{"formula": "clean (110) surface of molybdenum", "case": "trimethoxy(propyl)silane adsorbed, 1.12 nm² of surface per supercell", "xc": "rev-vdW-DF2//r2SCAN+rVV10", "remark": "this method missed its lab check on desorption; the adsorbed molecule has a nearly broken bond", "molecular ΔE_ads (negative for binding) [eV]": -1.76}
{"formula": "clean (110) surface of tungsten", "case": "pentanenitrile adsorbed, 1.13 nm² of surface per supercell", "xc": "rev-vdW-DF2//r2SCAN+rVV10", "remark": "this method missed its lab check on desorption", "molecular ΔE_ads (negative for binding) [eV]": -3.66}
{"formula": "a-SiO2 slab with 4.1 surface OH per nm²", "case": "tetrakis(dimethylamido)hafnium adsorbed on a full inhibitor layer of trimethoxy(propyl)silane (bound by Si(nPr)(OMe)3 + H* → SiC5H13O2* + CH4O; 2.8 per nm²), less one molecule per cell,, 1.45 nm² of surface per supercell", "xc": "optB88-vdW//r2SCAN+rVV10", "remark": "not checked against measurements; one patch of a glass that a learned potential made; the slab has a lower form", "molecular ΔE_ads (negative for binding) [eV]": -1.24}
{"formula": "amorphous Si3N4 surface with 4.3 NH2 nm⁻² and 4.3 NH nm⁻²", "case": "dichlorobis(cyclopentadienyl)hafnium adsorbed on a full inhibitor layer of acetic acid (bound by AcOH + NH2* → C2H3O2* + NH3; 4.3 per nm²), 1.16 nm² of surface per supercell", "xc": "rev-vdW-DF2//r2SCAN+rVV10", "remark": "not checked against measurements; one patch of a glass that a learned potential made; the slab has a lower form", "molecular ΔE_ads (negative for binding) [eV]": -0.78}